Calculated properties

Calculations on trigonal MoSiC2 [P3m1] with PBEsol yield a unit cell dimension a of 3.097 Å, a cell length c of 10.99 Å, a mass density of 5.388 g cm⁻³, an average nearest-neighbor distance of 1.926 Å, a minimum first-shell distance around C of 1.882 Å and a distance from C to its farthest first-shell neighbor of 2.101 Å.

With PBE+U, we obtain for Ca3CoGe5O14 [P321] a unit cell dimension a of 8.129 Å and a cell length c of 5.119 Å.

Calculations on Mn4O3S3 [R32] with PBE yield a unit cell dimension a of 5.496 Å, a cell length c of 15.15 Å, a mass density of 4.574 g cm⁻³, an average nearest-neighbor distance of 2.107 Å, a minimum first-shell distance around Mn of 2.027 Å and a distance from Mn to its farthest first-shell neighbor of 2.237 Å.

Calculations on Mg4SnGeSi2N8 [P1] (+2% uniaxial strain along [001]) with PBEsol yield a unit cell dimension a of 5.129 Å, a length of lattice vector b of 5.429 Å, a cell length c of 6.770 Å, a mass density of 4.024 g cm⁻³, an average nearest-neighbor distance of 1.872 Å and a minimum first-shell distance around N of 1.739 Å.

Calculations on monoclinic Cd2AsPTe6 [Cm] (+1.5% axial strain in the [010] direction) with PBE+D3(BJ) yield a unit cell dimension a of 6.979 Å, a length of lattice vector b of 12.34 Å, a cell length c of 7.458 Å, a mass density of 5.932 g cm⁻³, an average nearest-neighbor distance of 2.595 Å and a minimum first-shell distance around Te of 2.451 Å.

Calculations on W4Hf3Si5 [Cm] (+1.5% biaxial strain in the (001) plane) with PBE yield a unit cell dimension a of 10.80 Å, a length of lattice vector b of 4.507 Å, a cell length c of 8.431 Å, a mass density of 11.43 g cm⁻³, an average nearest-neighbor distance of 2.548 Å and a minimum first-shell distance around Hf of 2.725 Å.

With r²SCAN, we obtain for orthorhombic TiGeSi2O8 [Immm] (biaxial ε∥ = +2%, (100) plane) a unit cell dimension a of 5.529 Å, a length of lattice vector b of 6.244 Å, a cell length c of 6.322 Å, a mass density of 4.636 g cm⁻³, an average nearest-neighbor distance of 1.824 Å and a minimum first-shell distance around O of 1.787 Å.

Calculations on tetragonal In3Te2S [I4/mmm] (at 6 gigapascals) with r²SCAN yield a unit cell dimension a of 4.171 Å, a cell length c of 17.44 Å, a mass density of 6.915 g cm⁻³, an average nearest-neighbor distance of 2.804 Å, a minimum first-shell distance around Te of 2.945 Å and a distance from Te to its farthest first-shell neighbor of 3.112 Å.